Crystal, Space group, System, Method, μ(Ta) at the transition state [Bohr magnetons], Relaxation volume at the saddle point [Å^3], Nearest tantalum-titanium distance at the transition state [angstrom], Nearest tantalum-nitrogen distance at the transition state [angstrom]
Ti2N, P42/mnm, Ta migration by the interstitial mechanism, DFT (r2SCAN), 0.0, 15.7, 2.32, 2.39